Calculated properties

compound, symmetry, functional, result
Lu5Re2C7, Cmmm, DFT (r2SCAN), mean Bader basin volume (Lu) 13.0 Å³; mean Bader basin volume (Re) 17.5 Å³; mean Bader basin volume (C) 12.2 Å³
MnNi4Ga, C2/m, DFT (r2SCAN), mean Bader basin volume (Mn) 10.3 Å³; mean Bader basin volume (Ni) 11.6 Å³; mean Bader basin volume (Ga) 11.6 Å³
Li2PbSnCl6, R3, r2SCAN+rVV10, mean Bader basin volume (Li) 3.5 Å³; mean Bader basin volume (Pb) 25.6 Å³; mean Bader basin volume (Sn) 24.5 Å³; mean Bader basin volume (Cl) 30.0 Å³
Ba2GeSb4S10, P4_2/mbc, r2SCAN+rVV10, mean Bader basin volume (Ba) 26.4 Å³; mean Bader basin volume (Ge) 12.1 Å³; mean Bader basin volume (Sb) 22.4 Å³; mean Bader basin volume (S) 28.6 Å³
Bi4VTe7, P-3m1, r2SCAN+rVV10, mean Bader basin volume (Bi) 26.9 Å³; mean Bader basin volume (V) 14.4 Å³; mean Bader basin volume (Te) 39.1 Å³
V3W3Al2, Pmm2, DFT (r2SCAN), mean Bader basin volume (V) 11.8 Å³; mean Bader basin volume (W) 21.3 Å³; mean Bader basin volume (Al) 8.6 Å³
RhPt3Al, Cmcm, DFT (r2SCAN), mean Bader basin volume (Rh) 15.3 Å³; mean Bader basin volume (Pt) 17.5 Å³; mean Bader basin volume (Al) 5.0 Å³
La2PdCu, Amm2, DFT (r2SCAN), mean Bader basin volume (La) 25.0 Å³; mean Bader basin volume (Pd) 28.1 Å³; mean Bader basin volume (Cu) 24.0 Å³
Sc3Zr3MnTe2, P-62m, DFT (r2SCAN), mean Bader basin volume (Sc) 13.6 Å³; mean Bader basin volume (Zr) 21.0 Å³; mean Bader basin volume (Mn) 26.5 Å³; mean Bader basin volume (Te) 35.2 Å³
Ni2GaSi3, C2221, DFT (r2SCAN), mean Bader basin volume (Ni) 12.4 Å³; mean Bader basin volume (Ga) 12.3 Å³; mean Bader basin volume (Si) 13.6 Å³
C26H48Cl2P2Pd, P1, r2SCAN+rVV10, mean Bader basin volume (Pd) 20.4 Å³; mean Bader basin volume (C) 8.5 Å³; mean Bader basin volume (P) 9.5 Å³; mean Bader basin volume (H) 6.7 Å³; mean Bader basin volume (Cl) 32.1 Å³
BiInO4, Cmmm, DFT (r2SCAN), mean Bader basin volume (Bi) 12.9 Å³; mean Bader basin volume (In) 11.6 Å³; mean Bader basin volume (O) 13.9 Å³
Sr2Pt3AuSn4, P-4m2, DFT (r2SCAN), mean Bader basin volume (Sr) 19.4 Å³; mean Bader basin volume (Pt) 28.0 Å³; mean Bader basin volume (Au) 25.8 Å³; mean Bader basin volume (Sn) 21.8 Å³
Ca2IrZn3Ga4, P-4m2, DFT (r2SCAN), mean Bader basin volume (Ca) 14.1 Å³; mean Bader basin volume (Ir) 25.6 Å³; mean Bader basin volume (Zn) 18.0 Å³; mean Bader basin volume (Ga) 19.3 Å³
Mn2Co2IrPtGa2, P-4m2, DFT (r2SCAN), mean Bader basin volume (Mn) 9.9 Å³; mean Bader basin volume (Co) 11.8 Å³; mean Bader basin volume (Ir) 19.5 Å³; mean Bader basin volume (Pt) 19.6 Å³; mean Bader basin volume (Ga) 11.1 Å³
ScSe5, Cmcm, r2SCAN+rVV10, mean Bader basin volume (Sc) 10.3 Å³; mean Bader basin volume (Se) 28.6 Å³